First-principles data

1. Ge2SiN4 [I-42d, no. 122], In atom occupying a Ge lattice site, 1 out of 8: DFT-LDA total magnetization of the cell 1 μ_B, max. atomic spin moment ms 0.062 μ_B
2. cuprite-type argentous oxide: HSE06@PBE calculated minimum direct energy gap 1.217 eV; vs experiment: band gap 1.2 eV (300 K)
3. BiSbSe2I2 [Pmn21, no. 31], Te atom occupying a Se lattice site (next to 1 Bi and 2 Sb), 1 out of 8: r²SCAN (remark: doubtful: it includes the strain energy of another functional's geometry) ΔE_sub 0.33 eV
4. (1 1 0)-oriented rock-salt indium(III) nitride surface, 8.2 Å thick film: optB86b-vdW work function 4.70 eV